* TiCp(NMe2)3 adsorbed on bare C54-TiSi2(001), coverage 0.64 × 10¹⁴ cm⁻², molecular state: rev-vdW-DF2 (remark: the thin slab distorts; the surface is metastable, as it has a lower form) minimum H-Ti distance between adsorbate H and surface Ti 2.19 Å